Calculated properties

Formula, Symmetry, Case, Theory, Remark, Result
Si, "Fd-3m, cubic", "(110) cleavage through a layer of substitutional Ge on Si sites, Ge areal density 1.19 nm⁻², i.e. 1 per 4 in-plane primitive cells, uncharged cell, interlayer spacing 1.92 Å at the cut", r2SCAN, not checked against measurements, "change in the relaxed work of separation per Ge atom (its segregation energy from the crystal to the new surface, negative if it embrittles) -0.32 eV; relative change in the relaxed work of separation (from the pure crystal's) -1.8 %; relaxed work of separation (both faces together) 3.41 J/m²"
Ag, "Fm-3m, cubic", "(111) cleavage through a layer of substitutional Ge on Ag sites, Ge areal density 3.42 nm⁻², i.e. 1 per 4 in-plane primitive cells, uncharged cell, interlayer spacing 2.37 Å at the cut", PBEsol on rescaled r2SCAN geometries, the same calculation in r2SCAN missed its lab check, "change in the relaxed work of separation per Ge atom (its segregation energy from the crystal to the new surface, negative if it embrittles) -0.34 eV; relative change in the relaxed work of separation (from the pure crystal's) -9.2 %"